Calculated properties

ordered W0.5Mo0.5N in Pmc21 by GGA-PBEsol => average volume per atom 9.9 Å³/atom
wurtzite zinc telluride in P63mc by GGA-PBE => CBM effective mass 0.08 mₑ; vs measured: ZnTe (F-43m): electron mass = 0.124 m_e (conduction band edge)
As1 C1 Hf2 Zr1 in R3m by WC => average DOS within approximately ±0.2 eV of the Fermi level 0.594 states/eV per atom
ε-InSe in P-6m2, +1.5% biaxial strain in the (0001) plane by PBE+D3(BJ) => average volume per atom 29.6 Å³/atom
chalcopyrite MgSiN2 in I-42d by CHGNet 0.3.0 (machine-learned potential) => average volume per atom 10.8 Å³/atom
C2 Hf1 N3 Zr4 in Cm by PET-MAD-S 1.6 (machine-learned potential) (remark: without LO-TO splitting) => top zone-centre optical mode 581 cm⁻¹
C1 Ge1 Si2 in R3m, +1.6% biaxial strain in the (0001) plane by GFN1-xTB (tight binding) => average DOS within approximately ±0.2 eV of the Fermi level 0.086 states/eV per atom, strain energy per atom 4.902 meV/atom, mean biaxial stress (tension positive) 2.971 GPa
Cl3 Li2 N3 Na1 Sc3 in Cm, +2.4% biaxial strain in the (010) plane by HSE06 => theoretical energy gap 4.72 eV